Simulation summary

Compound & Symmetry & System & Functional & Remark & Surface energy [J/m2] \\
\hline
(100)-oriented Rb₂CdF₂Cl₂ surface & I4/mmm & 11.4 Å slab & GGA-PBEsol & - & 0.3 \\
(110)-oriented Y₄AlSe₂ surface & Cmcm & 7.6 Å slab & r²SCAN & - & 1.1 \\
(110)-oriented rock-salt SrS surface & - & 6.3 Å slab & HSE & - & 0.9 \\
Rh4PtAl5 & P4/mmm & (110) surface, 4.2 Å film & HSE & doubtful: it includes the strain energy of another functional's geometry & 2.0 \\
(100)-oriented Mg₃ZnO₄ surface & P4/nmm & 6.0 Å slab & r²SCAN & - & 2.2 \\
(100)-oriented TaRuRhGe surface & I4̄m2 & 6.0 Å slab & GGA-PBEsol & - & 2.6 \\
(112̄0)-oriented Pb₃Sn₂Se₅ surface & R3̄m & 8.5 Å slab & GGA-PBEsol & - & 0.3 \\
(112̄0)-oriented CaHgO₂ surface & P6₃/mmc & 7.1 Å slab & LDA & doubtful: it includes the strain energy of another functional's geometry & 0.7 \\
(100)-oriented Zr₃SnN surface & Cmcm & 5.1 Å slab & PET-OMAD-S (machine-learned potential) & - & 1.9 \\
BaCu2Si & P63/mmc & (10-10) surface, 7.2 Å film & optB88-vdW & doubtful: it includes the strain energy of another functional's geometry & 1.0 \\
(010)-oriented AgCuNiSn surface & P2₁/m & 8.6 Å slab & vdW-DF2 & doubtful: it includes the strain energy of another functional's geometry & 0.3 \\
(101̄0)-oriented Sr₂CaAg₃ surface & P3̄m1 & 13.9 Å slab & r²SCAN & - & 0.6 \\
Na5BrI4 & I4/mmm & (001) surface, 15.8 Å film & r2SCAN+SOC & doubtful: it includes the strain energy of another functional's geometry & 0.1 \\
(101̄0)-oriented Sr₃PdSn₃Bi₂ surface & P6̄2m & 7.1 Å slab & BEEF-vdW & doubtful: it includes the strain energy of another functional's geometry & 0.4 \\
(112̄0)-oriented Mg₅Zn surface & P6̄m2 & 9.4 Å slab & GGA-PBEsol & - & 0.8 \\
(001)-oriented AuBiTe surface & P2₁3 & 6.9 Å slab & r²SCAN & - & 0.2 \\
(112̄0)-oriented MnCu₃Al₆ surface & P3m1 & 4.1 Å slab & MACE-MPA-0 (machine-learned potential) & - & 1.2 \\
(110)-oriented LaYAuZn surface & P4mm & 7.7 Å slab & PET-MAD-S 1.6 (machine-learned potential) & - & 1.0 \\
Hf4FeSi & P4/mcc & (101) surface, 6.1 Å film & r2SCAN+rVV10 & - & 2.3 \\
(001)-oriented Bi₃Te₂Se₂ surface & C2/m & 14.8 Å slab & r2SCAN+D4 & doubtful: it includes the strain energy of another functional's geometry & 0.3 \\
(110)-oriented RhCo₂Ni surface & P4mm & 7.2 Å slab & GGA-PBEsol & - & 2.7 \\
(100)-oriented TaMo surface & C2/m & 4.0 Å slab & r2SCAN+SOC & doubtful: it includes the strain energy of another functional's geometry & 3.1 \\
(100)-oriented LaFeIrSi₂ surface & I4̄m2 & 10.2 Å slab & HSE & doubtful: it includes the strain energy of another functional's geometry & 1.1 \\
(110)-oriented Ta₂WCu surface & P4/mmm & 4.6 Å slab & HSE & doubtful: it includes the strain energy of another functional's geometry & 2.6 \\